Calculated properties

When sulfur at the Σ13 (31-40)[0001] symmetric tilt boundary of hexagonal close-packed Ru (A = 0.83 nm² per solute) is calculated with r²SCAN (remark: not checked against measurements; the host has moments that may be an artifact), the energy change on moving the solute from a substitutional site in bulk Ru to its most stable site on either fracture surface is -5.28 eV.
When rock salt AlN with Ca on 6.25% of the cation sites and compensating vacancies on 2.08% of the N sites (stress-free, one quasi-random Al45Ca3N47 cell) is calculated with r²SCAN (remark: the same calculation in r2SCAN+rVV10 missed its lab check), the energy difference from the wurtzite phase, E − E_wurtzite is 326.3 meV per formula unit.
We ran PBEsol on r²SCAN+rVV10 geometries on an unsupported 6-cation-layer slab model of the rutile (P42/mnm) TiO2 (110) surface (2×1 cell with bare faces: 1 La substituted for Ti, 1 H_i, 38 Å² cell, dopant layer = 2nd cation layer from the surface) (remark: the same calculation in r2SCAN+rVV10 missed its lab check) and found that its relative energy of La at this site vs. the film center (negative if more stable here) is -0.564 eV per La.
When the vapor-phase oxidative addition (OA) step Mo(CH2CHCHCH2)2 + NH3 → MoH(CH2CHCHCH2)2(NH2) is calculated with transition-state theory with Eckart tunneling on ωB97M-V//ωB97X-D3(BJ) (remark: this method missed its lab check on rates; needs a change of spin, so may be far slower; another path, which needs no crossing of spins, may set the rate; may be far slower at low pressure), the common logarithm of the limiting high-pressure second-order rate constant in cm³/(molecule·s) at 100 °C via the singlet pathway is -18.0, the common logarithm of the limiting high-pressure second-order rate constant in cm³/(molecule·s) at 200 °C via the singlet pathway is -17.4, the common logarithm of the limiting high-pressure second-order rate constant in cm³/(molecule·s) at 300 °C via the singlet pathway is -17.0 and the common logarithm of the limiting high-pressure second-order rate constant in cm³/(molecule·s) at 400 °C via the singlet pathway is -16.6.
When the band of the Si-O stretch of OH bonded to Hf and Si (one mode per cell) at the reacting site after the step Ge-O-H* + Hf(NMe2)4 → Ge-O-Hf(NMe2)3* + HNMe2 (earlier: GeCl4 binds at O-H and loses Cl as HCl, then H2O replaces the grafted group's Cl with OH, releasing HCl (three times)) on α-cristobalite SiO2(101) with 4.9 single silanols per nm² (1.6 nm² cell) is calculated with PBEsol (remark: such values missed their lab check in r2SCAN+rVV10; the product may have lower forms), the ω_harm is 850 cm⁻¹.
We ran harmonic transition-state theory on RPBE//rev-vdW-DF2 on the reaction Hf(NH2)Cp2* → HfCp2(NH)* + H* on Hf/N-terminated HfN(100) and found that its log₁₀ of the forward rate constant kf (s⁻¹) at 200 °C is 2.5, its log₁₀ of the forward rate constant kf (s⁻¹) at 300 °C is 4.3 and its log₁₀ of the forward rate constant kf (s⁻¹) at 400 °C is 5.6.
We ran r²SCAN+rVV10//rev-vdW-DF2 on the reaction C2H2* → 2 CH* on Al-terminated θ-CuAl2(001) precovered with 5.5 N per nm² (surface cell area 1.46 nm²) (remark: the same calculation in rev-vdW-DF2 missed its lab check on clean surfaces' barriers; the surface itself rearranges; the barrier may be too high, as the path starts above the reactants' lowest state; the layer rearranges into a higher form than its reference, and a lower one may exist) and found that its reverse activation barrier from the separately adsorbed products is 2.07 eV.
When single H atom on the (100) facet of CoSi terminated by both Co and Si, precovered with 15.4 H per square nanometre (surface cell area 1.56 nm²) is calculated with r²SCAN+rVV10//rev-vdW-DF2 (remark: the same calculation in rev-vdW-DF2 missed its lab check on clean surfaces; the slab's lower magnetic state isn't used; the clean surface's cell may differ in width), the shift in adsorption energy vs. the clean surface (positive if weaker) is 0.11 eV.
We ran RPBE ΔSCF on r²SCAN+rVV10 geometries on a C atom (bonded to H and 2 C, and to Ir of the surface; C-C 1.48 to 1.52 Å, C-surface Ir 2.12 Å; one of 3 alike) of intact adsorbed CpH on clean Ir(111) (surface coverage 0.98 nm⁻²) (remark: not checked against measurements) and found that its core-level C 1s binding-energy shift (relative to C bonded to H and 2 C in gaseous CpH, a mean over 3 such atoms, after adding the adsorbate-free surface's work function) is -1.02 eV.
When the Br_O defect in c-indium oxide (overall spin moment 1 μB when the defect charge is +2, 0 μB when it is +1) is calculated with HSE06 (remark: such energies were too low in their lab check), the Eem^vert (e⁻ capture, initial q = +2) is 0.95 eV.
We ran HSE06 ΔSCF on r²SCAN+rVV10 geometries on a Cl atom (bonded to Zr of the surface; accepting an H bond from O) of reacted SiMe3Cl (split into C3H9Si (on O) and Cl (on Zr)) on ZrO2(001) (monoclinic, hydroxylated, bridging OH at 7.5 nm⁻²) (surface coverage 0.93 nm⁻²) (remark: not checked against measurements; other products may be lower) and found that its ΔBE(Cl 2p3/2) relative to gas-phase (CH3)3SiCl (Cl bonded to Si) is -2.66 eV.
When La-substituted polar orthorhombic HfO2 with La on 12.5% of cation sites and 3.12% of the O sites vacant to compensate it (in-plane cell vectors of the polar phase's (001) plane scaled by +2% biaxial strain, own orientation of lowest energy, one special quasi-random Hf28La4O62 cell) is calculated with r²SCAN (remark: not checked against measurements; the polar phase is strongly distorted), the total energy relative to the ferroelectric orthorhombic (Pca2_1) film is -13.5 meV per formula unit.
When an O atom (bonded to 3 Ga; to 2 Ga without the defect; 3.92 Å from the defect) at interstitial H (charge -1; as a hydroxyl; nearest metals Ga at 2.2 Å, Ga at 2.3 Å, Ga at 2.3 Å, Ga at 2.6 Å and Ga at 2.7 Å) in amorphous InGaO_x (In/Ga = 1/5) is calculated with r²SCAN (remark: not checked against measurements; a learned potential made the glass; metals trap two of the electrons, and in HSE06 such forms are almost never as stable as charge +1; includes a lasting rearrangement of the glass; without the cell's charged background, about 0.2 eV higher per unit of positive charge; with the core hole its sign may differ), the O 1s binding energy shift in the initial-state approximation, relative to the O mean in the pristine film is 0.24 eV and the initial-state O 1s core-level shift (CLS) from the same atom's binding energy in the pristine structure is 1.03 eV.
We ran PBEsol on Ge- and Ce-codoped o-ZrO2 (Pca2₁), Ge at 6.25% and Ce at 6.25% of the cation sublattice (stress-free, one Zr28Ge2Ce2O64 SQS, monodomain, 1 = long axis, 3 = polarization direction with fluorite as the nonpolar reference) (remark: not checked against measurements) and found that its elastic constant C44 is 64 GPa, its elastic constant C55 is 48 GPa and its elastic constant C66 is 86 GPa.
We ran rev-vdW-DF2//r²SCAN+rVV10 on the etch step (*Ge)GeF3 + HCl(g) → *GeH + GeClF3(g) (HCl breaking the last Ge-Ge back bond; once the site has reacted with 2 F2) on mono-F-terminated Ge(111), one F per top-layer Ge (1.25 nm² surface cell) (remark: not checked against measurements; a better way to the gas may need less; an adsorbed atom starts beneath the surface; other bonds change too) and found that its energy to desorb the gaseous product is 0.48 eV.
When a surface O atom (bonded to 3 Al; 2.5 Å below the adsorbate-free surface's top heavy atom) beside intact adsorbed aniline on hydroxylated (0001) surface of α-Al2O3 with OH coverages of 5.1 nm⁻² (terminal) and 5.1 nm⁻² (bridging) (surface coverage 0.73 nm⁻²) is calculated with r²SCAN on r²SCAN+rVV10 geometries (remark: at best metastable, as a reacted form is lower; a bond of the surface opens), the atoms-in-molecules (AIM) charge on O in the ground state is -1.65 e and the atoms-in-molecules (AIM) charge on O with the core vacancy present and its charge counted is -0.93 e.
We ran r²SCAN on an O atom (bonded to 1 In and 2 Ga at 1.83 to 2.13 Å) in a-InGaZnO (In:Ga:Zn = 1:4:1) (melt-quench model no. 6, without defects) (remark: such values missed their lab check; a learned potential made the glass) and found that its ¹⁷O quadrupole coupling C_Q (eQV_zz/h) is 4.93 MHz and its asymmetry parameter η of the electric field gradient tensor is 0.30.
When an O atom (neighbours Zn at 2.03 Å (which has 4 O), Zn at 2.03 Å (4 O), In at 2.16 Å (6 O), In at 2.16 Å (5 O)) in a-InGaZnO (In:Ga:Zn = 1:3:6) (defect-free, melt-quenched sample 6, broadened by 1 eV, energy scale aligned to the experimental peak of ZnO) is calculated with LAK with a full core hole on r²SCAN geometries (remark: not checked against measurements; a learned potential made the glass), the O K-edge σ_abs at peak 1 of 3 is 1.16 Mb, the O K-edge absorption cross section at the 2nd of 3 peaks is 0.87 Mb and the σ_peak (O K-edge XAS, peak 3 of 3) is 0.31 Mb.
We ran G0W0@ωB97X-D3(BJ)//ωB97X-D3(BJ) on gaseous AlMe(OiPr) (name: isopropoxo(methyl)aluminium) (remark: not checked against measurements) and found that its BE of occupied level 1 (levels counted from the highest, degeneracies grouped) is 7.5 eV, its BE of occupied level 2 (levels counted from the highest, degeneracies grouped) is 10.4 eV, its BE of occupied level 3 (levels counted from the highest, degeneracies grouped) is 10.6 eV, its BE of occupied level 4 (levels counted from the highest, degeneracies grouped) is 10.8 eV, its BE of occupied level 5 (levels counted from the highest, degeneracies grouped) is 11.1 eV and its BE of occupied level 6 (levels counted from the highest, degeneracies grouped) is 11.8 eV.
When oxygen vacancy near the Al2SiO5/GaN(0001) interface (3.0 Å into the amorphous Al2SiO5 from interface 1, the Ga face, (0001), of GaN against Al2SiO5, total charge 0, reaction: the O vacancy + H2 → 2 H on its cations) is calculated with HSE06 (remark: one path at one site in one model; may include a change elsewhere in the stack; not checked against measurements), the ETS − EIS is 0.79 eV, the barrier height for the reverse reaction is 1.34 eV and the reaction energy ΔEr (EFS − EIS) is -0.55 eV.
We ran HSE06 on polar orthorhombic (Pca21) HfO2 with N on 1.56% of the anion sites and H on 1.56% of the anion sites (fully relaxed Hf32O62NH supercell) (remark: not checked against measurements) and found that its calculated VBM–CBM gap (counting any defect levels) is 5.4 eV.
When the decomposition of Si3H8* to SiH3SiH2SiH2* + H* over silicon-terminated tetragonal WSi2(112) with preadsorbed oxygen (12.9 atoms/nm²) (surface cell area 1.24 nm²) is calculated with rev-vdW-DF2 (remark: not checked against measurements; the surface itself rearranges; it may split as it lands; may include a further rebuilding of the surface), the surface reaction energy ΔE, each adsorbate in its own cell is -0.31 eV.
When Zr at the Cu(111)/Ta-terminated rock-salt TaN(111) coincidence interface (one solute per 0.72 nm² of interface, lattice-matched at 13:9 surface cells with a 13.9° twist, mismatch strain of -2.3% and -2.3% taken up by TaN) is calculated with PBEsol (remark: the same calculation in r2SCAN missed its lab check; an idealized interface, with no sites tried inside the TaN; the partner has distorted; the conductor would break within itself first), the effect of solute on work of separation, per solute atom, Rice-Wang (positive = cohesion-enhancing, negative = embrittling), Cu-side fracture surface carrying the solute is 0.06 eV.
We ran HSE06 on interstitial Pt in cubic Y2O3 (Ia-3) (in the lowest form on its migration path) (remark: a rival form or path lies close; not checked against measurements) and found that its relaxation volume in charge state +2 with the Fermi level at the valence band maximum is 14.0 Å3 and its relaxation volume of the defect with charge +2, electron chemical potential at the CBM is 23.3 Å3.